DFT results

manganese telluride (P6₃/mmc), at 6 GPa
functional: PBE
remark: doubtful
average DOS within approximately ±0.2 eV of the Fermi level: 0.559 states/eV per atom

Sn₃PbS₂Se₂, ultrathin sheet
functional: r2SCAN
theoretical band gap: 1.38 eV

Na₂Be₃S₄ (P6̄m2), +1.2% biaxial strain in the (0001) plane
functional: PBEsol
volume per atom: 20.3 Å^3/atom

MgTi2O4 (Fd-3m), at 2.5 GPa
functional: LDA
volume per atom: 10.4 Å^3/atom